HSE gives a Cu dopant on a Ga site (CuGa) in cubic gallium antimonide a nearest-neighbour Cu–Sb distance, charge state 0 of 2.50 Å, an off-center displacement of Cu (charge state 0) of 0.04 Å, a nearest-neighbour Cu–Sb distance, charge state -1 of 2.51 Å, an off-center displacement of Cu (charge state -1) of 0.04 Å, a nearest-neighbour Cu–Sb distance, charge state -2 of 2.51 Å and an off-center displacement of Cu (charge state -2) of 0.05 Å.